CaPdSeO6(11-20) (P312, #149) (thickness t = 5.0 Å) was studied in HSE, where its specific surface energy equals 1.17 J/m^2.